- Ba<sub>2</sub>Co<sub>5</sub>Ge<sub>4</sub> (C2/m): GAM (remark: doubtful: it includes the strain energy of another functional's geometry) energy of formation -0.01 eV per atom
- CdHg4S2Se3 (Imm2), (100) surface, 6.4 Å film: DFT-PBEsol calculated smallest direct gap 0.814 eV
- V4AgS8 (I-4m2), (001) surface, 4.8 Å film: DFT (r2SCAN) work function 5.59 eV
- 3R beta-CuCNS (R3m), Ge at the Cu position (Ge<sub>Cu</sub>), site fraction 1/16: r2SCAN+D3(BJ)-ATM net spin moment of the cell 1 μB, largest spin moment on one atom 0.134 μB
- Ga<sub>2</sub>Al<sub>2</sub>NP<sub>3</sub>(010) surface (Cm), slab thickness = 7.3 Å: DFT (LDA) electron affinity 4.13 eV
- Cd5Zn3Se6Te2 (R3m), neutral Se vacancy (site 6 of 6), 48-atom cell, from the pure elements: hybrid DFT (HSE06) defect formation energy 3.14 eV
- Ag<sub>2</sub>In<sub>2</sub>STe<sub>2</sub>Se (C2): hybrid DFT (HSE06) energy of formation -0.47 eV per atom
- Sc7TaPt2Pd4Zn2 (R3m), far pair: TM density of states within about 0.4 eV of the Fermi level 0.748 states/eV per atom
- Sc<sub>5</sub>TiAs<sub>6</sub> (C2/m), neutral As self-interstitial (As<sub>i</sub>), 36 atoms per supercell, pure elements as reference: PET-MAD-S 1.6 (machine-learned potential) defect formation energy 3.77 eV
- CsRbTe3 (Cmc21): PET-OMAD-S (machine-learned potential) volume 40.9 Å³ per atom
- Y<sub>4</sub>RuPt<sub>3</sub> (P4/mmm): hybrid DFT (HSE06) (remark: doubtful: it includes the strain energy of another functional's geometry) energy of formation -1.14 eV per atom
- CaY3, (0001) film, about 11 Å thick ({0001} on the underlying hexagonal axes), with La for the outermost Ca: DFT-PBEsol work function 3.38 eV
- Ca<sub>2</sub>Ag (Pnma): DFT-PBEsol density of states within about 0.4 eV of the Fermi level 0.804 states/eV per atom, shear modulus (Hill average) 11.35 GPa, Young's modulus (Hill average) 29.73 GPa, Poisson's ratio (Hill average) 0.310, longitudinal speed of sound in a polycrystal 3.550 km/s, transverse speed of sound in a polycrystal 1.863 km/s
- fluorite-type PtAl<sub>2</sub>, vanadium at the Pt position, site fraction 1/8: hybrid DFT (HSE06) density of states within about 0.4 eV of the Fermi level 0.336 states/eV per atom, spin polarisation near the Fermi level -0.91 %, net spin moment of the cell 4.626 μB, largest spin moment on one atom 3.182 μB
- Mo3Cr4 (I4/mmm), (110) surface, 4.2 Å film: hybrid DFT (HSE06) (remark: doubtful: it includes the strain energy of another functional's geometry) surface energy 3.18 J/m²
- AsSeCl (C2/m), freestanding sheet, 2-layer-thick film: r2SCAN+D3(BJ) electron affinity 4.93 eV
- InAlGaP<sub>2</sub>As (C2): DFT (LDA) (remark: doubtful: it includes the strain energy of another functional's geometry) energy of mixing from InAl2P2As and InGa2P2As in the Imm2 structure 1.626 meV/atom
- K<sub>2</sub>PtTe<sub>2</sub> (C2/m), P at the Te position (P<sub>Te</sub>), site fraction 1/14: hybrid DFT (HSE06) calculated widest gap near the Fermi level 1.109 eV, calculated gap between filled and empty levels 1.109 eV, net spin moment of the cell 1 μB, largest spin moment on one atom 0.251 μB
- Fe<sub>3</sub>Al<sub>2</sub>(100) surface (Fdd2), slab thickness = 4.3 Å: DFT-PBEsol (remark: doubtful: the cell's symmetry or starting geometry may have kept it from a lower structure) work function 4.59 eV
- YNiGe<sub>2</sub>(100) surface (Cmcm), slab thickness = 4.0 Å: HSE03 calculated band gap 0.00 eV
- MgScZn<sub>3</sub> (P2<sub>1</sub>/m), neutral Sc vacancy (V<sub>Sc</sub>), simulation box of 40 atoms: hybrid DFT (HSE06) density of states within about 0.4 eV of the Fermi level 0.394 states/eV per atom
- SrSn2Se3 (P-3m1), As substituting for Se (next to 6 Sn), 1 in 12: PBE0-1/3 (remark: doubtful) calculated widest gap near the Fermi level 0.682 eV, net spin moment of the cell 0.500 μB, largest spin moment on one atom 0.043 μB
- Zn3Ga2Ge3N8 (Cmm2), Bi substituting for Ge (site 2 of 2), 1 in 6: hybrid DFT (HSE06) density of states within about 0.4 eV of the Fermi level 0.053 states/eV per atom
- Ag<sub>3</sub>VS<sub>3</sub>Se (R3m), Mg at the Ag position (Mg<sub>Ag</sub>), site fraction 1/12: DFT (r2SCAN) calculated gap between filled and empty levels 0.216 eV
- Zr<sub>5</sub>GeSb<sub>3</sub> (P6<sub>3</sub>/mcm), Al at the Ge position (Al<sub>Ge</sub>), site fraction 1/4: DFT (r2SCAN) lattice constant a 8.677 Å, lattice constant c 5.851 Å, mean distance from the doped site to its 8 nearest neighbours 2.783 Å, change in volume per atom -0.007 %
- Mg5Au6Ga (C2/m), neutral Ga-on-Mg antisite (next to 8 Au), 24-atom cell: LDA+SOC (remark: doubtful) density of states within about 0.4 eV of the Fermi level 0.321 states/eV per atom
- Sc<sub>3</sub>TiIr<sub>4</sub>(110) surface (P4/mmm), slab thickness = 6.6 Å: HISS work function 4.34 eV
- Ti2Mo4Si5 (C2/c), neutral Mo vacancy (8-fold site), 44-atom cell: DFT-PBEsol (remark: doubtful: it relaxed to a cell whose proportions differ from the given one's by over 8%) density of states within about 0.4 eV of the Fermi level 0.608 states/eV per atom
- Nb2Cu3Al (P63/mmc), (10-10) surface, 8.5 Å film: DFT (r2SCAN) net moment 0.08 μB per atom
- BaWN<sub>3</sub> (P1), C at the N position (C<sub>N</sub>) (site 5 of 6), site fraction 1/18: DFT-PBEsol substitution energy 1.51 eV
- UCuP<sub>2</sub> (I4/mmm): PBEsol+SOC (remark: doubtful) density of states within about 0.4 eV of the Fermi level 1.253 states/eV per atom, largest spin moment on one atom 1.059 μB, largest orbital moment on one atom, in size 1.223 μB
- BaPbF<sub>6</sub> (R-3m): DFT-PBEsol calculated gap between filled and empty levels 3.048 eV